When the (100) surface of tetragonal K₂NaNbSe₄ [#121] (film thickness 8.0 Å) is calculated with PBEsol (remark: doubtful: the cells may differ in a second way, such as a distortion that only some of them made, so their differences needn't come from the stated change), the electron affinity (EA) is 3.99 eV. When monoclinic Pd₂Au₈Ag [#12] is calculated with SG4, the D(E) averaged from about 0.4 eV below to about 0.4 eV above EF is 0.328 states/eV per atom. We ran LDA on a neutral S vacancy (next to 2 In and 2 Sc) in ScIn2S4 [Imma] (28-atom cell, from the pure elements) (remark: doubtful: it includes the strain energy of another functional's geometry) and found that its defect formation enthalpy ΔHf is 2.32 eV. When Pd5Ag [Cmmm] is calculated with vdW-DF3-opt2, the computed band-gap energy is 0.00 eV. When a neutral As vacancy in CaPtAs [P-6m2] (24-atom cell) is calculated with r2SCAN, the average outward displacement of the defect's nearest neighbors is 0.137 Å and the maximum displacement of a host atom from its unrelaxed position is 0.137 Å. When the (110) surface of tetragonal NiAsO₄ [#109] (film thickness 13.2 Å) is calculated with HISS, the E_vac − E_VBM is 9.33 eV. We ran HSE06 on a substitutional manganese impurity at the magnesium site in tetragonal MgZr₃Ti₂ [#123] (1 of 4 replaced) (remark: doubtful: it includes the strain energy of another functional's geometry) and found that its substitutional energy is 0.49 eV. When Hf substituting for Ti in TiPt5P [P4/mmm] (1 in 4) is calculated with r2SCAN, the a-axis lattice constant is 3.949 Å, the unit-cell parameter c is 6.891 Å, the average bond length at the dopant site (12 nearest neighbors) is 2.825 Å and the relative change in volume per atom is 1.007 %. When the (001) surface of ullmannite-type IrSbSe [#198] (film thickness 9.3 Å) is calculated with HSE06, the computed band-gap energy is 0.68 eV. We ran r2SCAN on monoclinic Pt₂AgB [#11] and found that its minimum distance between any two atoms is 2.177 Å. We ran LDA on a (100)-oriented film of Al₂BP₃ (slab thickness of about 7 Å, surface indexed in the ordered cell) and found that its E_vac − E_VBM is 5.72 eV. We ran HSE06 on a substitutional aluminum impurity at the germanium site in tetragonal La₄Ge₂As [#122] (1 of 8 replaced) and found that its substitutional energy is 1.60 eV. We ran PBEsol on orthorhombic CoNiAg₁₄ [#65] and found that its ΔHf is 0.14 eV atom⁻¹. When SnS2 [R-3m] is calculated with PBEsol+D3(BJ), the CBM effective mass is 0.55 mₑ. We ran PBEsol on a substitutional strontium impurity at the potassium site in tetragonal K₂Sc₂As₂O [#139] (1 of 10 replaced) and found that its D(E) averaged from about 0.4 eV below to about 0.4 eV above EF is 0.106 states/eV per atom. We ran N12 on cubic LiBa₂RuO₆ [#225] and found that its D(E) averaged from about 0.4 eV below to about 0.4 eV above EF is 0.581 states/eV per atom and its maximum local spin moment is 0.014 Bohr magnetons. We ran r2SCAN on the (110) surface of tetragonal TaRh₂Al [#123] (film thickness 8.1 Å) and found that its D(E) averaged from about 0.2 eV below to about 0.2 eV above EF is 0.725 states/eV per atom. When tetragonal BaMgAu₂Ga [#119] is calculated with PBEsol, the minimum optical phonon frequency ω_min at the Γ point (imaginary modes negative) is 59.46 1/cm. We ran MS1 on trigonal Pd₂Ge [#157] and found that its D(E) averaged from about 0.4 eV below to about 0.4 eV above EF is 0.240 states/eV per atom. When tetragonal TiNiAg [#107] is calculated with HSE06, the D(E) averaged from about 0.4 eV below to about 0.4 eV above EF is 0.286 states/eV per atom. When V3CrSnTe8 [R3m] is calculated with r2SCAN, the a-axis lattice constant is 7.981 Å and the unit-cell parameter c is 20.26 Å. When a substitutional lead impurity at the tantalum site in tetragonal TaMnIr₂ [#123] (1 of 8 replaced) is calculated with r2SCAN, the D(E) averaged from about 0.4 eV below to about 0.4 eV above EF is 0.702 states/eV per atom, the degree of spin polarisation around EF is -16.34 %, the total spin magnetic moment of the cell is 21.58 Bohr magnetons and the maximum local spin moment is 3.138 Bohr magnetons. We ran LDA on TaNb3S8 [R3m] (remark: doubtful: the cells may differ in a second way, such as a distortion that only some of them made, so their differences needn't come from the stated change) and found that its D(E) averaged from about 0.4 eV below to about 0.4 eV above EF is 0.669 states/eV per atom. We ran r2SCAN on orthorhombic ZrMoSi [#69] and found that its D(E) averaged from about 0.4 eV below to about 0.4 eV above EF is 0.509 states/eV per atom. We ran r2SCAN+SOC on W substituting for Hf in Hf6Zr2N [Fm-3m] (1 in 24) (remark: doubtful: it includes the strain energy of another functional's geometry) and found that its substitutional energy is 1.37 eV. We ran evGW0@r2SCAN on orthorhombic ScSeCl [#59] and found that its computed Eg (direct) is 3.378 eV. We ran HSE06 on the (010) surface of monoclinic AgIn₂Te₃I [#8] (film thickness 6.7 Å) and found that its E_vac − E_VBM is 5.41 eV. We ran r2SCAN on a neutral silicon vacancy defect in orthorhombic K₂SiAs₂ [#72] (30-atom simulation cell) and found that its computed largest gap near EF is 0.580 eV and its computed highest occupied to lowest unoccupied eigenvalue gap is 0.580 eV. We ran TM on trigonal discandium carbide [#164] and found that its D(E) averaged from about 0.4 eV below to about 0.4 eV above EF is 0.792 states/eV per atom. We ran r2SCAN on a neutral iridium vacancy defect in trigonal HfIr₃B₄ [#147] (48-atom supercell, referenced to the pure elements) and found that its defect formation enthalpy ΔHf is 2.45 eV. When the (100) surface of tetragonal BaPd₂GeAs [#139] (film thickness 6.6 Å) is calculated with r2SCAN, the surface energy is 0.97 J/m^2. When the (101̄0) surface of hexagonal Sc₃NiGa₃Ge₂ [#189] (film thickness 17.2 Å) is calculated with LDA, the D(E) averaged from about 0.2 eV below to about 0.2 eV above EF is 0.455 states/eV per atom.